α-Al$_{2}$O$_{3}$, iron interstitial (Fe$_{\mathrm{i}}$), charge +1, spin 3/2, about Ci symmetry, nucleus: Al with 6 O at 1.83 to 2.03 Å, 2.82 Å from the atom with the most spin, mean of 2 alike by PBEsol on HSE06 geometries => quadrupole coupling constant C$_{Q}$(²⁷Al) 1.81 MHz, Voronoi atomic spin population ρ 0.000 electrons
wurtzite AlN, nitrogen-on-aluminum antisite (N$_{\mathrm{Al}}$), charge -2, spin 1, about Cs symmetry, nucleus: Al with 4 N at 1.86 to 1.93 Å, 2.41 Å from the atom with the most spin, mean of 2 alike by HSE06 => quadrupole coupling constant C$_{Q}$(²⁷Al) 8.55 MHz, asymmetry of the EFG tensor 0.30, Voronoi atomic spin population ρ 0.030 electrons, s contribution to the site's PAW-sphere spin magnetisation 0.005 electrons, atomic p spin population ρ$_{p}$ (PAW sphere) 0.007 electrons, d contribution to the site's PAW-sphere spin magnetisation 0.008 electrons